| Crystal | Case | Method | Remark | V contribution to the conduction band minimum [%] | Exchange splitting of the conduction band minimum (minority minus majority spin) [eV] |
|---|---|---|---|---|---|
| substitutionally V-doped HfS₂ (P-3m1, 2.08% of Hf sites, 3.1×10²⁰ cm⁻³) | bulk layered material, ordered neutral dopants, lattice constants fixed at pristine r2SCAN+rVV10 values, SOC neglected | LAK on r2SCAN+rVV10 geometries | not checked against measurements | 2.2 | -0.002 |